Q: What does HSEsol give for monoclinic Ba16Al8SnSb7S39Cl (Cm)?
A: The atomic volume is 26.3 Å^3/atom.

Experiment gives AgI (phase not stated) a formation enthalpy of -61.8 kJ/mol (298 K).
Task: estimate the HSE06+D3 result for NaCl-type silver monoiodide.
Answer: formation energy from the elements -0.29 eV atom⁻¹

Q: What does r2SCAN give for TaNbS3 (Cm)?
A: The formation energy from the elements is -1.25 eV atom⁻¹.

Q: What does r2SCAN+rVV10 give for rhombohedral La2Al2Si2As(01-18) surface (R-3m)?
A: The specific surface energy is 1.01 J/m^2.

Q: What does r2SCAN give for the (111) surface of ScGe2 (Cmcm) (remark: on (111), next to Ge and Sc)?
A: The activation barrier Ea for dissociative adsorption of H2(g) calculated with the r2SCAN functional is 0.7 eV, the r2SCAN H2* dissociation barrier is 0.89 eV, the transition-state energy ETS for dissociative adsorption of H2 (r²SCAN) is 0.70 eV and the final-state energy for H2 dissociation onto adjacent sites (r2SCAN) is 0.19 eV.

Q: What does r2SCAN give for the H_{i} defect in tetragonal ScCoGa5 (P4/mmm)?
A: The E_bind (single H interstitial) is -0.70 eV, the ΔV_rel(H_i) is 3.3 Å^3 and the M_tot(host cell + one H atom) − M_tot(host cell) is 0.00 μ_B.

Task: estimate the r2SCAN result for orthorhombic LuOsAl (Pnma).
Answer: atomic volume 18.2 Å^3/atom

Q: What does r2SCAN give for trigonal BaIr2O6(2-1-12) surface (P-31m) (remark: perhaps lowered by a distortion)?
A: The specific surface energy is 0.88 J/m^2.

Task: estimate the r2SCAN result for Ti2WSi6 (P6222).
Answer: magnetic moment per atom 0.00 μB per atom

Q: What does r2SCAN+rVV10 give for monoclinic TlSbO2 (C2/c)?
A: The atomic volume is 19.9 Å^3/atom.

Task: estimate the r2SCAN result for monoclinic Ba32Y15CuO48F16 (Cm).
Answer: theoretical density 5.52 g/cm^3, energy relative to competing phases 11 meV per atom and cohesive energy per atom 5.92 eV atom⁻¹

Q: What does r2SCAN give for monoclinic Cr3Nb9S16(0 0 1) surface (C2/m)?
A: The E_vac − EF is 3.55 eV.